1. Fe₅O₂F₈ (P2₁/c, No. 14): r²SCAN+U shifted to the HSE06 gap refractive index at 589 nm (nearly perpendicular to the bc plane) 1.73, refractive index at 589 nm (along b) 1.77, refractive index at 589 nm (at 4° from c) 1.99